pyrite-type MgTe₂, gap: own, wavelength: 1550, thickness: 500 by r2SCAN -> calculated height of the onset of absorption above the band gap 0.55 eV, calculated Kane energy of the transition across the least direct gap 0.00 eV, refractive index at 1550 nm 2.98, birefringence at 1550 nm 0.000
Li₃UO₃N (space group C2/m) by r2SCAN -> volume 11 Å³ per atom
orthorhombic CsReO₄, temperature: 300 by Boltzmann equation in r²SCAN+rVV10 -> mean width of the phonons, as a share of their frequency, at 300 K by the Boltzmann equation in r2SCAN 38.22 %
BeThO3 (space group Pm-3m), (210) surface by r2SCAN -> surface energy 0.6 J/m²